Ca3Ga2O6 [I4/mmm], hole-type charge carriers by r2SCAN+SOC => peak relaxation-time-normalized power factor at 600 K with S at least 100 μV K⁻¹ in absolute value 16 ×10¹⁰ W/(m K² s)